Calculated properties

[r2SCAN-D4//ωB97X-D3(BJ)] gaseous SiMe3(hfac), name: (hexafluoroacetylacetonato)trimethylsilane (remark: not checked against measurements): vertical ionization energy = 9.38 eV, adiabatic ionisation energy (cation relaxes to weakly associated fragments) = 8.23 eV, electron affinity at the fixed neutral geometry = 1.06 eV, adiabatic electron affinity EA_ad = 1.75 eV, first VDE of the corresponding monoanion = 2.16 eV
[CCSD(T)//ωB97X-D3(BJ)] gaseous NbCl4(SMe), name: tetrachloro(methanethiolato)niobium (remark: not checked against measurements): vertical ionization energy = 9.79 eV, adiabatic ionisation energy = 8.88 eV, electron affinity at the fixed neutral geometry = 2.65 eV, adiabatic electron affinity EA_ad = 3.06 eV, first VDE of the corresponding monoanion = 3.23 eV
[r2SCAN-D4//ωB97X-D3(BJ)] gaseous Se(OH)(OtBu), name: (tert-butoxo)(hydroxo)selenium (remark: not checked against measurements): vertical ionization energy = 8.31 eV, adiabatic ionisation energy = 7.87 eV, adiabatic electron affinity EA_ad = 0.92 eV, first VDE of the corresponding monoanion = 2.50 eV
[r2SCAN-D4//ωB97X-D3(BJ)] gaseous Sb(NCO)3, name: tris(isocyanato)antimony (remark: not checked against measurements): vertical ionization energy = 10.02 eV, adiabatic ionisation energy = 9.70 eV, electron affinity at the fixed neutral geometry = 0.57 eV, adiabatic electron affinity EA_ad = 1.93 eV, first VDE of the corresponding monoanion = 3.55 eV
[B2GP-PLYP-D3(BJ)//ωB97X-D3(BJ)] gaseous Mn(OH)(Me-amd), name: (N,N'-dimethylacetamidinato)(hydroxo)manganese (remark: not checked against measurements): vertical ionization energy = 7.73 eV, adiabatic ionisation energy = 7.30 eV, adiabatic electron affinity EA_ad = -0.11 eV, first VDE of the corresponding monoanion = 0.15 eV
[ωB97M-V//ωB97X-D3(BJ)] gaseous BMe2(CH2Ph), name: (benzyl)dimethylborane: vertical ionization energy = 8.51 eV, adiabatic ionisation energy = 8.23 eV
[PBE0-D3(BJ)//ωB97X-D3(BJ)] gaseous Nb(O)HEt2, name: diethylhydridooxoniobium (remark: not checked against measurements): vertical ionization energy = 8.68 eV, adiabatic ionisation potential (AIP) for forming the rearranged cation = 7.01 eV, AEA (anion rearranges) = 0.70 eV, anion VDE (rearranged anion structure) = 1.19 eV
[r2SCAN-D4//ωB97X-D3(BJ)] gaseous Ti(NEt2)4, name: tetrakis(diethylamido)titanium (remark: not checked against measurements): vertical ionization energy = 6.49 eV, adiabatic ionisation energy = 6.35 eV, adiabatic electron affinity EA_ad = 0.30 eV, first VDE of the corresponding monoanion = 0.64 eV
[B2GP-PLYP-D3(BJ)//ωB97X-D3(BJ)] gaseous Pt(CO)3(NMe3), name: tricarbonyl(trimethylamine)platinum (remark: not checked against measurements): vertical ionization energy = 8.06 eV, adiabatic ionisation energy = 7.42 eV, adiabatic electron affinity (anion is a weakly bound complex of fragments) = 0.99 eV, vertical photodetachment energy of the anion (loosely associated fragments) = 1.47 eV
[ωB97M-V//ωB97X-D3(BJ)] gaseous MnCp(CO)(N2), name: carbonyl(cyclopentadienyl)(dinitrogen)manganese (remark: not checked against measurements; a ground state's spin is unsure): vertical ionization energy = 6.63 eV, adiabatic ionisation energy = 6.04 eV
[CCSD(T)//ωB97X-D3(BJ)] gaseous MoO2Cl2(AsH3), name: (arsine)dichlorodioxomolybdenum (remark: not checked against measurements): vertical ionization energy = 10.34 eV, adiabatic ionisation energy = 9.16 eV, electron affinity at the fixed neutral geometry = 1.40 eV, adiabatic electron affinity (anion is a weakly bound complex of fragments) = 2.64 eV, vertical photodetachment energy of the anion (loosely associated fragments) = 3.04 eV
[PBE0-D3(BJ)//ωB97X-D3(BJ)] gaseous RhCp(vtms), name: (cyclopentadienyl)(vinyltrimethylsilane)rhodium (remark: not checked against measurements): vertical ionization energy = 6.47 eV, adiabatic ionisation energy = 6.22 eV, AEA (anion rearranges) = 0.99 eV, anion VDE (rearranged anion structure) = 1.72 eV
[B2GP-PLYP-D3(BJ)//ωB97X-D3(BJ)] gaseous GeF(hmds), name: (bis(trimethylsilyl)amido)fluorogermanium (remark: not checked against measurements): vertical ionization energy = 9.28 eV, adiabatic ionisation energy = 8.47 eV, electron affinity at the fixed neutral geometry = 0.19 eV, adiabatic electron affinity EA_ad = 0.63 eV, first VDE of the corresponding monoanion = 1.18 eV
[r2SCAN-D4//ωB97X-D3(BJ)] gaseous Sc(SMe)3, name: tris(methanethiolato)scandium (remark: not checked against measurements): vertical ionization energy = 8.20 eV, adiabatic ionisation potential (AIP) for forming the rearranged cation = 7.81 eV, electron affinity at the fixed neutral geometry = 0.79 eV, adiabatic electron affinity EA_ad = 1.12 eV, first VDE of the corresponding monoanion = 1.21 eV
[ωB97M-V//ωB97X-D3(BJ)] gaseous YCl3(NMe3), name: trichloro(trimethylamine)yttrium (remark: not checked against measurements): vertical ionization energy = 10.85 eV, adiabatic ionisation energy (cation relaxes to weakly associated fragments) = 8.99 eV, adiabatic electron affinity EA_ad = 0.23 eV, first VDE of the corresponding monoanion = 0.70 eV
[r2SCAN-D4//ωB97X-D3(BJ)] gaseous ZrH(iPr)3, name: hydridotriisopropylzirconium (remark: not checked against measurements): vertical ionization energy = 7.30 eV, adiabatic ionisation potential (AIP) for forming the rearranged cation = 6.65 eV, AEA (anion rearranges) = 0.16 eV, anion VDE (rearranged anion structure) = 0.45 eV
[B2GP-PLYP-D3(BJ)//ωB97X-D3(BJ)] gaseous NbCl5(NCMe), name: (acetonitrile)pentachloroniobium (remark: not checked against measurements): vertical ionization energy = 10.14 eV, adiabatic ionisation energy = 9.29 eV, electron affinity at the fixed neutral geometry = 2.15 eV, vertical photodetachment energy of the anion (loosely associated fragments) = 3.60 eV
[CCSD(T)//ωB97X-D3(BJ)] gaseous TiCl4(CO), name: carbonyltetrachlorotitanium (remark: not checked against measurements): vertical ionization energy = 11.44 eV, adiabatic ionisation energy = 10.47 eV
[PBE0-D3(BJ)//ωB97X-D3(BJ)] gaseous TeCl(NEt2), name: chloro(diethylamido)tellurium (remark: not checked against measurements): vertical ionization energy = 8.00 eV, electron affinity at the fixed neutral geometry = 0.26 eV, adiabatic electron affinity EA_ad = 1.51 eV, first VDE of the corresponding monoanion = 2.77 eV
[r2SCAN-D4//ωB97X-D3(BJ)] gaseous ScCp2(SH), name: bis(cyclopentadienyl)(sulfanyl)scandium (remark: not checked against measurements): vertical ionization energy = 8.06 eV, adiabatic ionisation energy = 7.62 eV, electron affinity at the fixed neutral geometry = 0.39 eV, adiabatic electron affinity EA_ad = 0.65 eV, first VDE of the corresponding monoanion = 0.64 eV
[B2GP-PLYP-D3(BJ)//ωB97X-D3(BJ)] gaseous SbCl2(NEt2), name: dichloro(diethylamido)antimony (remark: not checked against measurements): vertical ionization energy = 8.52 eV, adiabatic electron affinity EA_ad = 1.44 eV, first VDE of the corresponding monoanion = 2.91 eV
[B2GP-PLYP-D3(BJ)//ωB97X-D3(BJ)] gaseous Zr(NMe2)3(OSiH3), name: tris(dimethylamido)(siloxo)zirconium (remark: not checked against measurements): vertical ionization energy = 7.92 eV, adiabatic ionisation energy = 7.02 eV
[B2GP-PLYP-D3(BJ)//ωB97X-D3(BJ)] gaseous CoCp(SMe2), name: (cyclopentadienyl)(dimethyl sulfide)cobalt (remark: not checked against measurements): vertical ionization energy = 6.33 eV, adiabatic ionisation energy = 6.27 eV
[CCSD(T)//ωB97X-D3(BJ)] gaseous ZrCpBr2, name: dibromo(cyclopentadienyl)zirconium (remark: not checked against measurements): vertical ionization energy = 6.92 eV, adiabatic ionisation energy = 6.88 eV, electron affinity at the fixed neutral geometry = 0.86 eV
[B2GP-PLYP-D3(BJ)//ωB97X-D3(BJ)] gaseous Cu(nacnac)(N2), name: (N,N'-dimethyl-2,4-pentanediiminato)(dinitrogen)copper (remark: not checked against measurements; spin-contaminated): vertical ionization energy = 6.84 eV, adiabatic ionisation energy = 6.75 eV
[ωB97M-V//ωB97X-D3(BJ)] gaseous Sc(NH2)(OEt)2, name: amidodiethoxoscandium (remark: not checked against measurements): vertical ionization energy = 8.90 eV, adiabatic ionisation energy = 8.22 eV, adiabatic electron affinity EA_ad = 0.12 eV, first VDE of the corresponding monoanion = 0.32 eV
[r2SCAN-D4//ωB97X-D3(BJ)] gaseous CoCp(CO)(OH2), name: aqua(carbonyl)(cyclopentadienyl)cobalt (remark: not checked against measurements; a ground state's spin is unsure): vertical ionization energy = 6.63 eV, adiabatic ionisation energy = 6.12 eV, adiabatic electron affinity (anion is a weakly bound complex of fragments) = 1.24 eV
[CCSD(T)//ωB97X-D3(BJ)] gaseous PMe2(NHtBu), name: (tert-butylamino)dimethylphosphine (remark: not checked against measurements): vertical ionization energy = 8.49 eV, adiabatic ionisation energy = 7.27 eV
[CCSD(T)//ωB97X-D3(BJ)] gaseous TeH(OtBu), name: (tert-butoxo)hydridotellurium (remark: not checked against measurements): vertical ionization energy = 8.30 eV, adiabatic electron affinity EA_ad = 0.71 eV, first VDE of the corresponding monoanion = 1.69 eV
[CCSD(T)//ωB97X-D3(BJ)] gaseous SbH(tBu)2, name: bis(tert-butyl)hydridoantimony (remark: not checked against measurements): vertical ionization energy = 8.05 eV, adiabatic ionisation energy = 7.60 eV
[CCSD(T)//ωB97X-D3(BJ)] gaseous LaEt3, name: triethyllanthanum (remark: not checked against measurements): vertical ionization energy = 7.45 eV, adiabatic ionisation energy = 6.61 eV, adiabatic electron affinity EA_ad = 0.27 eV, first VDE of the corresponding monoanion = 0.63 eV
[r2SCAN-D4//ωB97X-D3(BJ)] gaseous SeMe(NHtBu), name: (tert-butylamido)(methyl)selenium (remark: not checked against measurements): vertical ionization energy = 8.01 eV